DFT results

1. (10-10) MgSc2N surface (space group No. 194), 5.5 Å thick layer: r2SCAN+rVV10 (remark: doubtful) average DOS within approximately ±0.2 eV of the Fermi level 0.909 states/eV per atom
2. (11-20) LaIrAs2 surface (space group No. 166), 8.1 Å thick layer: DFT-HSE06 (remark: doubtful) average DOS within approximately ±0.2 eV of the Fermi level 0.251 states/eV per atom